r²SCAN+rVV10 gives a (0 1 0)-oriented surface of NbCoP in Pnma (7.1 Å thick film) an electron affinity of 4.45 eV.